Calculated properties

At the r2SCAN level, AcB4 (P4/mbm) shows a root-mean-square Fermi velocity of 5.57 10⁵ m/s, a plasma frequency along a of 2.36 eV, a plasma frequency along b of 2.36 eV and a plasma frequency along c of 3.26 eV.

According to r2SCAN, SbPo2Te2 (R-3m) has a root-mean-square Fermi velocity of 11.27 10⁵ m/s, a plasma frequency along a of 7.76 eV, a plasma frequency along b of 7.76 eV and a plasma frequency along c of 6.02 eV.

At the r2SCAN level, Pt2Au4Ga (I4/mmm) shows a root-mean-square Fermi velocity of 12.16 10⁵ m/s, a plasma frequency along a of 7.23 eV, a plasma frequency along b of 7.23 eV and a plasma frequency along c of 8.20 eV.

At the r2SCAN level, Cu3Zn2Ga (Pmma) shows a root-mean-square Fermi velocity of 11.70 10⁵ m/s, a plasma frequency along a of 8.72 eV, a plasma frequency along b of 7.93 eV and a plasma frequency along c of 7.74 eV.

According to r2SCAN, HfMo (Pm-3m) has a root-mean-square Fermi velocity of 5.13 10⁵ m/s, a plasma frequency along a of 8.43 eV, a plasma frequency along b of 8.43 eV and a plasma frequency along c of 8.43 eV.

At the r2SCAN level, PtTe2 (P-3m1) shows a root-mean-square Fermi velocity of 6.53 10⁵ m/s, a plasma frequency along a of 4.39 eV, a plasma frequency along b of 4.39 eV and a plasma frequency along c of 4.10 eV.

According to r2SCAN, cubic zirconium monophosphide has a root-mean-square Fermi velocity of 8.40 10⁵ m/s, a plasma frequency along a of 6.72 eV, a plasma frequency along b of 6.72 eV and a plasma frequency along c of 6.72 eV.

At the r2SCAN level, Sc3S4 (I4/mmm) shows a root-mean-square Fermi velocity of 6.12 10⁵ m/s, a plasma frequency along a of 3.85 eV, a plasma frequency along b of 3.85 eV and a plasma frequency along c of 3.10 eV.

At the r2SCAN level, orthorhombic CaNbO3 shows a root-mean-square Fermi velocity of 4.89 10⁵ m/s, a plasma frequency along a of 3.88 eV, a plasma frequency along b of 4.23 eV and a plasma frequency along c of 4.03 eV.

At the r2SCAN level, CaScTe2 (R-3m) shows a root-mean-square Fermi velocity of 4.78 10⁵ m/s, a plasma frequency along a of 3.79 eV, a plasma frequency along b of 3.79 eV and a plasma frequency along c of 2.75 eV.

At the r2SCAN level, VRu (P4/nmm) shows a root-mean-square Fermi velocity of 4.22 10⁵ m/s.

According to r2SCAN, Sc3NCl3 (I4132) has a root-mean-square Fermi velocity of 2.03 10⁵ m/s, a plasma frequency along a of 2.06 eV, a plasma frequency along b of 2.06 eV and a plasma frequency along c of 2.06 eV.